Q: What does DFT-HSE06 give for N on O's site near the interface of amorphous SiO2 on amorphous InGaZnO4 (model 2) (6.4 Å into the amorphous InGaZnO4 from interface 1) (remark: one site in one model; a metastable level; includes a wider rearrangement of the stack; an unsure charge correction; this method missed its lab check)?
A: The +3/+2 trap level above the valence band edge of amorphous InGaZnO₄ is 1.58 eV.

Q: What does TASK give for O vacancy with 2 added H atoms near the amorphous Al₂O₃/amorphous InGaZnO₄ interface (1.2 angstroms inside the Al₂O₃ (amorphous) from interface 1) (remark: one site in one model; a metastable level in HSE06; the passivant doesn't stay bonded at the defect; includes a wider rearrangement of the stack; its depth differs with its charge; the same calculation in HSE06 missed its lab check)?
A: The +3/+2 trap level above the valence band edge of amorphous InGaZnO₄ is 1.01 eV.